Simulation summary

CCSD(T) with measured sublimation enthalpies gives the reaction WCl5(g) → W(s) + 5/2 Cl2(g) a ΔH(298 K) of reaction of 4.79 eV.